Calculated properties

formula	symmetry	theory	optical dielectric constant (real part, 633 nm)	imaginary part of the dielectric function at 633 nm
ZrAu4Zn3	R-3m	DFT-r2SCAN	-7.4	14